DFT results

r²SCAN+rVV10 run on MgHgSe2 (P3m1) finished: field gradient Vzz (Mg) = 0.28 ×10²¹ V/m², field gradient's asymmetry (Mg) = 0.00, quadrupole coupling size (Mg) = 1.36 MHz, highest NQR line (Mg) = 0.409 MHz